Simulation summary

DFT-r2SCAN run on WRuCu2 (space group I-4m2) finished: lowest optical phonon at the zone centre (negative if imaginary) = 140.6 cm⁻¹
DFT-r2SCAN run on YTiNi4Ga2 (space group P-6m2), on the lattice of YScNi4Ga2 finished: phonon-limited resistivity at 300 K = 37 μΩ cm